Mg₃PtPd₂Ga₃ in P6̄2m, (101̄0) face, 18.0 Å thick film by DFT-r2SCAN -> near-Fermi-level density of states (DOS, window half-width ≈ 0.2 eV) 0.355 states/eV per atom
Y₂Pd₂In in P4/mbm, (100) face, 3.8 Å thick film by r2SCAN+SOC -> near-Fermi-level density of states (DOS, window half-width ≈ 0.2 eV) 0.695 states/eV per atom
FePd₅ in Cmmm, (010) face, 11.4 Å thick film by DFT-PBEsol -> near-Fermi-level density of states (DOS, window half-width ≈ 0.2 eV) 0.978 states/eV per atom, spin polarization near the Fermi level -26.11 %, largest on-site spin moment 3.359 μB
CaLa₂Pt₂PdSn₃ in Amm2 by HISS -> near-Fermi-level density of states (DOS, window half-width ≈ 0.2 eV) 0.304 states/eV per atom
NbWS₃Se in P2₁/m, two-dimensional structure, layer number N = 1 by rVV10 -> near-Fermi-level density of states (DOS, window half-width ≈ 0.2 eV) 0.470 states/eV per atom
Ru3Ir in Pmmn, (100) surface, 8.5 Å film by MS-B86bl -> near-Fermi-level density of states (DOS, window half-width ≈ 0.2 eV) 1.041 states/eV per atom
Sr₂Ni₃, (100) slab, t ≈ 8 Å, outermost Sr atoms replaced with Ca by DFT-r2SCAN (remark: doubtful: the cells may be in different spin or electronic states, so their differences needn't come from the stated change) -> near-Fermi-level density of states (DOS, window half-width ≈ 0.2 eV) 0.535 states/eV per atom
BaRhGe₃ in I4mm, (100) face, 11.3 Å thick film by DFT-r2SCAN -> near-Fermi-level density of states (DOS, window half-width ≈ 0.2 eV) 0.468 states/eV per atom
AgCuZn2 in R-3m, (11-20) surface, 8.2 Å film by SOGGA (remark: doubtful) -> near-Fermi-level density of states (DOS, window half-width ≈ 0.2 eV) 0.300 states/eV per atom
LaHfGe3 in P63/mmc, (11-20) surface, 6.4 Å film by DFT-HSE06 -> near-Fermi-level density of states (DOS, window half-width ≈ 0.2 eV) 0.448 states/eV per atom
PdPtAs4 in P21/c, (001) surface, 9.0 Å film by DFT-r2SCAN -> near-Fermi-level density of states (DOS, window half-width ≈ 0.2 eV) 0.429 states/eV per atom
Zr₂Co₂Al in P4/mbm by SOGGA -> near-Fermi-level density of states (DOS, window half-width ≈ 0.2 eV) 0.989 states/eV per atom